First-principles data

compound	space group	case	theory	result
Y3RhIr2Sn3	P-62m	119Sn Mössbauer spectrum	r²SCAN	isomer shift against CaSnO3 or SnO2 (Sn) 1.66 mm/s; quadrupole splitting (Sn) 0.48 mm/s; field gradient Vzz (Sn) -5.54 ×10²¹ V/m²; field gradient's asymmetry (Sn) 0.53
KTlGe2Cl6	C2/c	-	r²SCAN+rVV10	energy above hull 34 meV/atom; cohesive energy 3.22 eV/atom; density 3.46 g/cm³; formation energy with spin-orbit coupling -1.269 eV/atom